PBEsol on HSE06 geometries predicts that C on O's site next to Y on Al's site in α-Al2O3 (R-3c) (charge +3, spin 1/2, about C1 symmetry, nucleus: Al with 5 O at 1.83 to 1.99 Å and 1 C at 2.19 Å, 2.19 Å from the atom with the most spin) (remark: the isotropic part lacks core polarization) has an isotropic ²⁷Al hyperfine coupling a of 13.1 MHz and an axial ²⁷Al hyperfine coupling b (A∥ = a + 2b) of 4.78 MHz. PBEsol on HSE06 geometries gives Y on Al's site next to Zr on Al's site in wurtzite AlN (P63mc) (charge 0, spin 1/2, about Cs symmetry, nucleus: Al with 4 N at 1.82 to 1.91 Å, 3.29 Å from the atom with the most spin, mean of 2 alike) (remark: the isotropic part lacks core polarization) an isotropic ²⁷Al hyperfine coupling a of 5.22 MHz and an axial ²⁷Al hyperfine coupling b (A∥ = a + 2b) of 1.05 MHz. r²SCAN on HSE06 geometries predicts that substitutional aluminum on the titanium site paired with substitutional yttrium on the titanium site (Al_Ti–Y_Ti) in anatase titanium(IV) oxide (charge -1, spin 1/2, about Cs symmetry, nucleus: Al with 6 O at 1.85 to 2.03 Å, part of the defect, 2.03 Å from the atom with the most spin) (remark: this charge is never the stable one; the isotropic part lacks core polarization) has an isotropic ²⁷Al hyperfine coupling a of -13.2 MHz and an axial ²⁷Al hyperfine coupling b (A∥ = a + 2b) of 0.85 MHz. DD-PBE0 on HSE06 geometries predicts that Al on Ge's site in alpha-quartz GeO2 (P3121) (charge 0, spin 1/2, about C1 symmetry, nucleus: Al with 4 O at 1.70 to 1.87 Å, part of the defect, 1.87 Å from the atom with the most spin) (remark: HSE06, which gave the structure, may spread the hole too far; the isotropic part lacks core polarization) has an isotropic ²⁷Al hyperfine coupling a of -22.3 MHz and an axial ²⁷Al hyperfine coupling b (A∥ = a + 2b) of 1.12 MHz. r²SCAN on HSE06 geometries predicts that substitutional aluminum on the yttrium site paired with substitutional aluminum on the yttrium site (Al_Y–Al_Y) in cubic yttrium sesquioxide (charge -1, spin 1/2, on the Y site with 6 O at a mean 2.28 Å and the Y site with 6 O at a mean 2.28 Å, about C1 symmetry, nucleus: Al with 4 O at 1.81 to 1.89 Å, part of the defect, 6.27 Å from the atom with the most spin) (remark: the isotropic part lacks core polarization) has an isotropic ²⁷Al hyperfine coupling a of 0.52 MHz and an axial ²⁷Al hyperfine coupling b (A∥ = a + 2b) of 0.05 MHz. PBEsol on HSE06 geometries predicts that substitutional aluminum on the hafnium site paired with substitutional yttrium on the hafnium site (Al_Hf–Y_Hf) in monoclinic hafnium(IV) oxide (P21/c, No. 14) (charge -1, spin 1/2, about C1 symmetry, nucleus: Al with 6 O at 1.85 to 2.16 Å, part of the defect, 1.88 Å from the atom with the most spin) (remark: this charge is never the stable one; the isotropic part lacks core polarization) has an isotropic ²⁷Al hyperfine coupling a of -11.4 MHz and an axial ²⁷Al hyperfine coupling b (A∥ = a + 2b) of 0.77 MHz.